Calculated properties

| formula | space group | case | method | remark | result |
|---|---|---|---|---|---|
| CsRbSrS2O8 | R3m | - | TASK | - | electron effective mass m* 0.51 m_0 |
| RhRu | Pm-3m | - | r2SCAN+SOC | - | DOS within ~0.2 eV of EF 1.414 states/eV per atom; largest on-site spin moment 1.411 μ_B; largest single-atom μ_orb (magnitude) 0.057 μ_B |
| Hg2ZnSeTe2 | Imm2 | at 3 GPa | Stillinger-Weber (force field) | without LO-TO splitting | highest Γ-point phonon frequency 309 1/cm |
| Mn2OsC6As6 | P-31m | - | HSE06 hybrid DFT | - | largest on-site spin moment 4.552 μ_B |